Simulation summary

Within r2SCAN meta-GGA, Zr₂ZnGa₉ (P4/mmm) is found to have an imaginary dielectric function ε2 (interband only) at 3 eV of 17 and an imaginary dielectric function ε2 (interband only) at 5 eV of 7.2.
Within r2SCAN meta-GGA, Fe₃Co₅ (C2) is found to have an atomic volume of 11.3 Å^3/atom.